* PtGaS in P21: DFT-PBEsol lowest zone-center optical phonon frequency (negative if imaginary) 83.96 cm^-1
* MoTaS3Se in Cm, #8: rVV10 lowest zone-center optical phonon frequency (negative if imaginary) 100.6 cm^-1
* Ta5Ti2 in I4/mmm, #139: DFT-PBEsol lowest zone-center optical phonon frequency (negative if imaginary) 52.75 cm^-1
* MgNd2TiO6 in P21/c: SevenNet-0+D3(BJ) (machine-learned potential) lowest zone-center optical phonon frequency (negative if imaginary) 81.95 cm^-1